Simulation summary

tetragonal La1 S2 Y1 [P4/mmm] was studied in MACE-MPA-0 (machine-learned potential), where its arithmetic mean of the Voigt and Reuss shear moduli equals 42.65 GPa, its Young's modulus (Voigt–Reuss–Hill average) equals 109.7 GPa, its elastic stiffness c11 equals 140.4 GPa, its elastic stiffness c12 equals 87.44 GPa, its elastic stiffness c13 equals 27.66 GPa and its elastic stiffness c33 equals 200.4 GPa.

Within sX-LDA, cubic Pd1 Sb1 Sn1 [F-43m] is found to have a theoretical band gap of 0.0 eV.

monoclinic Cs2 H2 S1 [C2/c] was studied in PET-MAD-S 1.6 (machine-learned potential), where its lowest optical phonon frequency at Γ (imaginary shown as negative) equals 26.79 cm^-1.

Within DFT-PBEsol, tetragonal Pb4 S3 Se2 Zn1 [I4mm] (remark: without LO-TO splitting) is found to have a highest optical phonon frequency at Γ of 242 cm^-1.